Computed values

1. AlSc (Pm-3m), unsupported nanowire of diameter 0.58 nm with its axis along [111], made, 8 atoms per repeat, as Al4Sc4, 300 K, current along the wire: PBEsol on rescaled r²SCAN geometries (remark: not checked against measurements; partly reconstructed from the ideal cut) ballistic conductance at E − EF = -0.2 eV 1.33 G₀, ballistic conductance at E − EF = -0.1 eV 2.01 G₀, ballistic conductance at E − EF = +0.1 eV 2.45 G₀, ballistic conductance at E − EF = +0.2 eV 2.69 G₀
2. HfO2 (polar orthorhombic, No. 29) doped with Y and V on 9.38% and 9.38% of the cation sites respectively, stress-free, one quasi-random Hf26Y3V3O64 cell: DFT (PBEsol) (remark: not checked against measurements; the cell is held, and may deform if free) orientationally averaged ε∞ 5.42
3. bixbyite In2O3 (Ia-3), Zn-Ti pair (Zn_In–Ti_In), charge +1, spin 1/2, on the In site with 6 O at a mean 2.19 Å and the In site with 6 O at a mean 2.19 Å, about C1 symmetry, nucleus: O with 4 In at 2.15 to 2.29 Å, 2.66 Å from the atom with the most spin: PBEsol on HSE06 geometries (remark: a lower, rearranged state exists) ¹⁷O hyperfine coupling (Axx + Ayy + Azz)/3 -7.51 MHz, anisotropic part b of the ¹⁷O hyperfine interaction (A∥ = a_iso + 2b) -22.2 MHz, ¹⁷O nuclear quadrupole coupling e²Qq/h -1.43 MHz, ∫(ρ↑ − ρ↓) dV over the atom's Voronoi cell 0.140 electrons
4. ZrHfO4 (Pc), Sc-C pair (Sc_Hf–C_O), polar orthorhombic phase, Hf and Zr in alternate (001) planes, charge +1, at a 3-fold site of O, C1 symmetry, local vibrational mode: the only one, mainly a stretch of O-C: DFT (r2SCAN) (remark: its lab check passed, but had no case like this; the structure may be metastable in r2SCAN; the ground state's spin is unsure) harmonic vibrational frequency 971 cm^-1, harmonic mode frequency ω (96-site supercell, Brillouin zone sampled at one point) 975 cm^-1, harmonic vibrational wavenumber after ¹²C → ¹³C isotopic substitution of the defect's C 948 cm^-1, ¹⁸O-labelled mode wavenumber in the harmonic approximation (label replacing one ¹⁶O at 1.43 Å from the C of the defect) 952 cm^-1
5. a-ZrO2-coated a-Al2O3, O atom (bonded to 2 Zr at 1.98 to 2.03 Å with an angle of 139°; 5.3 Å from the defect's centre; 5.2 Å into the amorphous ZrO2 from the other interface) at an O vacancy (charge +1; spin moment 1 μB; 1.8 Å into the amorphous ZrO2 from the interface) in a stack: HSE06 ΔSCF (remark: atoms' shifts narrowly missed their lab check; one small model of the interface; the mean of any spin-split line) O 1s core-level shift with respect to the mean binding energy in the interior of a-ZrO2 without the defect -0.20 eV
6. Hf_Si in ScSi(010) (Sc-terminated, site depth 2.1 Å), axes c < a < b, Hf relaxes off the site: rev-vdW-DF2 (remark: this method missed its lab check on pure metals; a host atom moved far off its site; reference state: run without spin, though it may be magnetic) segregation energy ΔE_seg referenced to a like site 5.4 Å beneath the surface (negative values favour this site) -0.56 eV
7. ZnO, C replacing O, net spin 1 μB at charge +3 and 0 μB at charge +2, in a metastable form at charge +3: HISS + one-dimensional multiphonon theory with HSE06 coupling (remark: one charge is never the lowest (negative U); the repulsion is overstated; such values missed their lab check badly, and real capture can be far faster) direct MPE hole capture cross section at room temperature (initial charge +2) 5.4e-21 cm²
8. Nb4N3 (I4/mmm), Bi on N's site, the lowest of the inequivalent sites, rich limits set by the pure elements or spontaneous vacancies, ignoring other compounds: DFT (r2SCAN) (remark: not checked against measurements) Bi impurity formation energy in the Nb-rich limit, referenced to bulk Bi 8.68 eV, Bi impurity formation energy in the N-rich limit, referenced to bulk Bi 10.86 eV
9. bilayer of HfSSe (S-Hf-Se from the bottom) on GaSe in AbbA AbC stacking, sites lettered from the bottom, anions in capitals, strained to a common lattice: rev-vdW-DF2 (remark: not checked against measurements) electrostatic potential of the top vacuum region relative to the bottom one -160.7 mV
10. zinc-blende ZnS, Ge replacing S, with the pure elements as reservoirs: r²SCAN with HSE06 band edges (remark: not checked against measurements) formation energy with the Fermi level at midgap 4.56 eV, most stable charge state with the Fermi level at midgap 0.00 e
11. hydroxyl-covered monoclinic ZrO2(001) bearing 7.5 μ-OH per nm², etch step *Zr + *OH + HF(g) + H2O(g) → *Zr-F + H2O(g) + H2O(g) (HF turning OH into H2O, with H2O as the proton's relay), 1.07 nm² cell: RPBE//r²SCAN+rVV10 (remark: not checked against measurements; a better way to the gas may need less; the barrier may be largely the molecule's release from another site) overall activation energy (maximum energy rise from any state to any later state, desorption included) 0.41 eV
12. amorphous HfF4, ligand transfer F* + Al(C2H5)3 → C2H5* + AlF(C2H5)2, which hands C2H5 to a top Hf atom (originally bonded to 6 F), 1.39 nm² cell: r²SCAN+rVV10 (remark: not checked against measurements; one site of one small amorphous model) energy of adsorption before the reaction step (negative if bound) -1.52 eV, ΔE (separated reactants → separated products) 0.15 eV, energy change from the separated reactants to the products as adsorbed, desorption not included -1.88 eV, E_des of the gaseous product 2.04 eV